formula  space group  method  result
HfSbTe  Immm, orthorhombic  r2SCAN  cell volume per atom 25.4 Å³ per atom
Li2BeI4  I-4  AFQMC on cohesion (against r²SCAN+rVV10)  cohesive energy correction ΔE_coh from AFQMC -0.01 eV atom⁻¹